Within sX-LDA, the (110) surface of Cs2AgIrCl6 [Fm-3m] (10.7 Å film) is found to have a theoretical band gap of 1.50 eV.
intermetallic Pd₃Au₄ (010) [Immm] (3.9 Å thick) was studied in MACE-MPA-0 (machine-learned potential), where its surface energy equals 1.23 J/m².
Within HSE06, Sr3In8Sn3 [C2/m] is found to have a density of states within about 0.4 eV of the Fermi level of 0.329 states/eV per atom.
Within r²SCAN, intermetallic BaMgAu₂Zn₂ (101̄0) [P3̄m1] (3.9 Å thick) is found to have a mean distance to the nearest neighbour of 2.779 Å, a distance between the film's outermost nuclei of 3.329 Å and a shortest distance between two atoms of 2.600 Å.
Within r2SCAN+SOC, the (11-20) surface of IrRh2Pt [R-3m] (6.8 Å film) is found to have a density of states within about 0.2 eV of the Fermi level of 1.406 states/eV per atom.
The Siᵢ⁰ defect in Ge₅Si [P2/m] (72-atom supercell, Si-rich conditions) was studied in GGA-PBEsol (remark: doubtful), where its defect formation energy equals 3.13 eV.
Within r²SCAN, a neutral As vacancy in Ni9Ge2As [P4/mmm] (48-atom cell) is found to have a mean outward shift of the defect site's first shell of neighbours of -0.027 Å and a largest shift of a host atom of 0.069 Å.
The V_P⁰ defect (site 2 of 2) in ordered InP₀.₅As₀.₅ [Cc] (32-site supercell) was studied in LDA, where its theoretical gap between filled and empty levels equals 0.000 eV.
The Ge_Hg defect in orthorhombic mercuric oxide (sublattice concentration 1/16) was studied in r²SCAN (remark: doubtful: it includes the strain energy of another functional's geometry), where its substitution energy equals -1.65 eV.
The Pd_Cu defect in Cu₂O₃ (copper(III) oxide) [Fdd2] (sublattice concentration 1/12) was studied in HSE06 (remark: doubtful: it relaxed to a cell whose proportions differ from the given one's by over 8%), where its substitution energy equals 0.94 eV.
Within r²SCAN, AsGa₂InN₂ (112̄0) [P3m1] (3.6 Å thick) is found to have a theoretical band gap of 2.18 eV.
The V_Se⁰ defect (site 2 of 3) in Cd₅SSe₃Te [Cm] (30-site supercell) was studied in r²SCAN, where its theoretical widest gap near the Fermi level equals 0.720 eV and its theoretical gap between filled and empty levels equals 0.720 eV.
Within r²SCAN, CrGe₂O₈V [Imm2] is found to have a density of states within about 0.4 eV of the Fermi level of 0.236 states/eV per atom, a spin polarisation near the Fermi level of 99.95 %, a shear modulus (Hill average) of 125.3 GPa, a Young's modulus (Hill average) of 322.0 GPa, a largest spin moment on one atom of 2.199 μB and an energy of mixing from CrGeO4 and VGeO4 in the I41md structure of 3.805 meV/atom.
The Oᵢ⁰ defect in scandium ruthenium silicide (Sc₄Ru₃Si) [P4/mmm] (32-site supercell) was studied in r²SCAN, where its largest shift of a host atom equals 0.403 Å.
Within LDA, the In_Al defect (site 2 of 4) in intermetallic NiCu₅Al₄ [P3m1] (x_In = 25%) (remark: doubtful) is found to have a net spin moment of the cell of 0.002 μB and a largest spin moment on one atom of 0.003 μB.
Within N12, the Sc_Au defect in L12-ordered Au₃Cu (sublattice concentration 1/24) is found to have a density of states within about 0.4 eV of the Fermi level of 0.324 states/eV per atom.